DFT results

r²SCAN predicts that the point defect Ge<sub>Hf</sub> in HfN (hafnium nitride) [Fm-3m] (remark: not checked against measurements) has a solution energy (against bulk Ge and bulk Hf) of 5.53 eV.
LAK on r²SCAN geometries predicts that an O atom (neighbours Ga at 1.84 Å (which has 4 O), Ga at 1.98 Å (5 O), In at 2.14 Å (6 O); 2.47 Å from the defect) at interstitial H (charge -1; as H on metal; nearest metals Ga at 1.8 Å, In at 1.9 Å, Zn at 3.0 Å, In at 3.4 Å and In at 3.4 Å) in amorphous multicomponent oxide with In, Ga and Zn cations in a mole ratio of 3:1:1 (remark: such values missed their lab check; a learned potential made the glass; usually not the lowest form at this charge) has a quadrupole coupling C_Q of ¹⁷O of 3.31 MHz and a field-gradient asymmetry η of 0.69.
r²SCAN gives an O atom (bonded to 1 In and 2 Ga; 2.57 Å from the defect) at an O vacancy holding one H (charge -1; as H on metal; the missing O was bonded to 3 Ga; nearest metals Ga at 2.0 Å, Ga at 2.0 Å, Ga at 2.6 Å, In at 3.2 Å and Ga at 3.3 Å) in amorphous In-Ga oxide (In:Ga = 1:2) (remark: such values missed their lab check; a learned potential made the glass; metals trap two of the electrons, and in HSE06 such forms are almost never as stable as charge +1) a quadrupole coupling C_Q of ¹⁷O of 5.41 MHz and a field-gradient asymmetry η of 0.70.
r²SCAN ΔSCF on HSE06 geometries gives an O atom (bonded to 2 Si at 1.62 to 1.64 Å with an angle of 144°; 4.1 Å from the defect's centre; 0.6 Å into the amorphous SiO2 from the interface) at a Si vacancy with added H (charge 0; spin moment 1 μB; 3.0 Å into the Si from the interface) in a stack of atomistic model 3 of SiO<sub>2</sub> on the (001) surface of silicon (remark: atoms' shifts narrowly missed their lab check; one small model of the interface; the mean of any spin-split line; atoms move off their sites) a core-level O 1s binding-energy shift (relative to the mean line inside the amorphous SiO2 without the defect) of -0.81 eV.
r²SCAN predicts that a Zn atom (bonded to 4 O; 3.89 Å from the defect) at an O vacancy holding one H (charge +1; as H on metal; the missing O was bonded to 1 Ga and 2 Zn; nearest metals Ga at 1.7 Å, Zn at 1.9 Å, Zn at 3.3 Å, Zn at 3.3 Å and Ga at 3.3 Å) in amorphous oxide of Ga and Zn in the atomic ratio 1:2 (remark: not checked against measurements; a learned potential made the glass; without the cell's charged background, about 0.2 eV higher per unit of positive charge; with the core hole its sign may differ) has an initial-state Zn 1s binding-energy shift (relative to its element's mean in the defect-free film) of 0.17 eV and an initial-state Zn 1s binding-energy shift (relative to the same atom without the defect) of 0.03 eV.
PBE0-D3(BJ)//ωB97X-D3(BJ) predicts that gaseous As(NH2)(NHtBu)2 (name: aminobis(tert-butylamino)arsine) (remark: not checked against measurements) has a vertical ionization energy of 7.31 eV and an adiabatic ionization energy of 7.10 eV.
r²SCAN gives the S<sub>As</sub>–H<sub>i</sub> complex in GaAs (gallium arsenide) (charge 0, atom: As with 4 Ga at 2.42 to 2.46 Å, 2.9 Å from the defect) a Bader charge of As (ground state) of -0.67 e and a change in the Bader charge of As (from the perfect crystal) of 0.00 e.
PBEsol ΔSCF on r²SCAN geometries predicts that the Mg<sub>Hf</sub>–Y<sub>Hf</sub> complex in ordered Hf<sub>0.5</sub>Zr<sub>0.5</sub>O<sub>2</sub> [Pc] (polar orthorhombic phase, Hf and Zr in alternate (001) planes, charge -1, atom: Y with 7 O at 2.14 to 3.05 Å, part of the defect) (remark: such values missed their lab check, which had only other elements) has a core-level Y 3d binding-energy shift (relative to Y on Hf's site at charge -1) of 0.27 eV.
RPBE on rescaled r²SCAN geometries predicts that an isolated [001] wire in vacuum, 0.76 nm in diameter, of Ni<sub>2</sub>Si (nickel silicide) [Pnma] (Ni<sub>20</sub>Si<sub>10</sub> per period, 30 atoms in total) has a density of states at the Fermi level of 0.720 states/(eV atom).
HSE06 ΔSCF gives a Ge atom (bonded to 4 O at 1.71 to 1.91 Å; 3.2 Å from the defect's centre; 3.2 Å into the amorphous GeO2 from the interface) at an O vacancy (charge 0; 4.9 Å into the amorphous GeO2 from the interface) in a stack of GeO<sub>2</sub> on (001) germanium (remark: atoms' shifts narrowly missed their lab check; one small model of the interface; atoms move off their sites; without the defect, a final state kept from drawing electrons into an empty level; not converged with the cell's size) a core-level Ge 2p binding-energy shift (relative to the same atom without the defect) of 0.01 eV.
HSE06-D3(BJ)//r²SCAN+rVV10 gives the etch step (*O)3Si(CH3) + Cl(g) → (*O)3Si(CH2•) + HCl(g) (Cl• taking H) on α-cristobalite SiO<sub>2</sub>(101) at a single-silanol coverage of 4.9 groups/nm² (1.63 nm² slab model) (remark: this method missed its lab check on barriers; semilocal DFT tends to lower or remove radicals' barriers) an activation barrier (from the adsorbed state) of 0.05 eV and an overall barrier (largest rise from any state to a later one, desorption included) of 0.33 eV.
rev-vdW-DF2 with HSE06 band edges gives interstitial Fe in In4AsP3 [P-43m] (an ordered alloy, with the pure elements as reservoirs) (remark: a lower state may be missing; not checked against measurements) a formation energy with Fermi level in mid gap of 2.05 eV and a most stable charge with Fermi level in mid gap of 1 e.